{"formula": "PtZrS4", "case": "atomically thin sheet, +1% in-plane uniaxial strain perpendicular to the shortest lattice vector", "xc": "GGA-PBEsol", "lattice constant a [Å]": 3.582, "lattice constant b [Å]": 5.874, "mean distance to the nearest neighbour [Å]": 2.434, "height between the outermost atoms [Å]": 2.981, "shortest distance from Zr to its first shell of neighbours [Å]": 2.547, "longest distance from Zr to its first shell of neighbours [Å]": 2.561}
{"formula": "rhombohedral CdK4P2", "sg": "R-3m", "xc": "GGA-PBEsol", "volume [Å³ per atom]": 35.1}
{"formula": "tetragonal CuNiPtMo9", "sg": "P4mm", "xc": "GGA-PBEsol", "formation energy [eV per atom]": 0.06}
{"formula": "monoclinic Sn2Ga2Ni3", "sg": "Cm", "case": "+2% uniaxial deformation along [100]", "xc": "MACE-MPA-0 (machine-learned potential)", "energy relative to the unstrained cell [meV/atom]": 1.691, "uniaxial stress, positive in tension [GPa]": 1.665}
{"formula": "BePdF6", "sg": "R-3", "case": "-3.6% biaxial strain in the (0001) plane", "xc": "GW (G0W0 from PBE)", "calculated band gap [eV]": 3.78}
{"formula": "tetragonal InRbS2", "sg": "I4/mcm", "xc": "MACE-MPA-0 (machine-learned potential)", "remark": "without LO-TO splitting", "highest zone-center phonon [cm⁻¹]": 315}
{"formula": "cubic Co4NbTi", "sg": "F-43m", "case": "+2.4% (111) biaxial strain", "xc": "GGA-PBEsol", "remark": "doubtful", "energy relative to the unstrained cell [meV/atom]": 17.83}
{"formula": "hexagonal Mo2TiN3", "sg": "P-6m2", "xc": "DFT-LDA", "remark": "doubtful: it includes the strain energy of another functional's geometry", "energy relative to the P-3m1 order [meV/atom]": 19.69}